[r2SCAN+rVV10//rev-vdW-DF2] the reaction CH3OH* → CH3O* + H* on Mo(321) (remark: the same calculation in rev-vdW-DF2 missed its lab check): activation barrier from the adsorbed reactant = 0.37 eV, energy of the transition state relative to the gas-phase reactant = -0.83 eV
[rev-vdW-DF2] decomposition of surface-bound cyclo[C(C(C)(CH₃))CCC(CH₂)CHCH] to adsorbed cyclo[C(C(C)(CH₃))CCC(CH)CHCH] and adsorbed H over Ru(0001) (remark: this method missed its lab check): activation barrier from the adsorbed reactant = 0.84 eV
[rev-vdW-DF2] reaction Rh(acac)(cod)* → Rh(CH3C(O)CHC(CH2)O)(cod)* + H* on Rh(111) precovered with 5.1 H per nm², 1.57 nm² cell, acac: acetylacetonate, cod: 1,5-cyclooctadiene (remark: this method missed its lab check on clean surfaces' barriers): activation barrier from the adsorbed reactant = 0.46 eV, energy of the transition state less that on the clean surface, both relative to the gas = 0.11 eV
[rev-vdW-DF2] surface reaction N₂(ads) → 2 N(ads) on Si-terminated MoSi₂(112) (tetragonal phase) (remark: this method missed its lab check; the surface itself rearranges): activation barrier from the adsorbed reactant = 1.03 eV, energy of the transition state relative to the gas-phase reactant = 0.91 eV